According to r2SCAN, orthorhombic RhPrO<sub>3</sub> (Pnma) (at 600 K) has a cubic anharmonicity of the forces at classical thermal amplitudes as a percentage of the harmonic term of 23, a Γ<sub>4ph</sub> as a percentage of Γ<sub>total</sub> for heat-carrying phonons of 14 and a coherences' conductivity κ<sub>C</sub> as a percentage of total lattice thermal conductivity of 13.
According to r2SCAN, rhombohedral La<sub>4</sub>Sr<sub>3</sub>O<sub>9</sub> (R3) has a highest phonon frequency ω<sub>max</sub> of 599 cm⁻¹, a zone-center wavenumber ν<sub>LO</sub> of the highest longitudinal mode of 599 cm⁻¹, a ⟨ω<sub>ph</sub>⟩ of 229 cm⁻¹, a Debye temp. (from avg. phonon frequency) of 439 K, a largest gap in the vibrational density of states (VDOS) of 13 cm⁻¹ and a zero-point energy of 42.5 meV per atom.
At the r2SCAN level, monoclinic Nb<sub>3</sub>LiO<sub>8</sub> (Cm) (at 300 K) shows a lattice contribution to the thermal conductivity of 3.5 W/m·K, a lattice thermal conductivity without isotope scattering of 3.5 W/m·K, a κ<sub>L</sub> at 100 nm grain size of 2.8 W/m·K, a lattice contribution to the thermal diffusivity of 1.5 mm²/s, an isochoric volumetric heat capacity of 2.35 MJ/(m³ K) and an anharmonic linewidth/frequency (heat-capacity-weighted, %) of 5.6.
At the r2SCAN + SOC level, Ag2In2Se3S (C2) (remark: The undoped crystal's own electrons and holes change the coefficient by 10 μV/K or more up to 10¹⁸ per cm³ at 600 K and up to 10¹⁹ at 900 K, and the second set's often at heavier doping and lower temperature too. Those values, of which some even have their sign reversed, hang on the gap, and on giving electrons and holes the same relaxation time. r2SCAN usually makes a gap too narrow. HSE06 gives these bands a gap of 1.15 eV) shows an intrinsic carrier concentration at 600 K of 3.4e+16 cm^-3 and an intrinsic carrier concentration at 900 K of 6e+17 cm^-3.